According to r2SCAN, Hf substituting for Zr in ZrAgCu [P-6m2] (1 in 12) has an electronic density of states near the Fermi level (within about 0.4 eV) of 0.618 states/eV per atom.
At the r2SCAN level, Ca2Rh4InSb3 [P-4m2, tetragonal] shows an electronic density of states near the Fermi level (within about 0.4 eV) of 0.554 states/eV per atom.
At the BEEF-vdW level, Zr on the Nb site (Zr_Nb) (site 1 of 3) in Nb3V2C2N3 [P3m1, trigonal] (sublattice concentration 1/12) shows an electronic density of states near the Fermi level (within about 0.4 eV) of 0.559 states/eV per atom.
At the PBEsol level, a neutral Ti-on-Ta antisite (Ti_Ta) (site 1 of 2) in Ti3Ta2Ru4Co [P4mm, tetragonal] (supercell of 40 atoms) shows an electronic density of states near the Fermi level (within about 0.4 eV) of 0.840 states/eV per atom.
At the vdW-DF-C09 level, Sn on the Bi site (Sn_Bi) in Sr3BiO6 [R-3, rhombohedral] (sublattice concentration 1/4) shows an electronic density of states near the Fermi level (within about 0.4 eV) of 1.133 states/eV per atom.
According to r2SCAN, Ni2CuIn2 [P-3m1, trigonal] has an electronic density of states near the Fermi level (within about 0.4 eV) of 0.557 states/eV per atom.
At the r2SCAN+rVV10+SOC level, a neutral Ga self-interstitial (Ga_i) in YGa6 [P4/nbm, tetragonal] (supercell of 28 atoms) shows an electronic density of states near the Fermi level (within about 0.4 eV) of 0.223 states/eV per atom.
According to r2SCAN, a neutral La vacancy in BaCaLa [P4/nmm] (24-atom cell) has an electronic density of states near the Fermi level (within about 0.4 eV) of 1.391 states/eV per atom.